We ran DFT-HSE06 on ZnInAsTe (space group #160) and found that its calculated bandgap energy is 0.94 eV.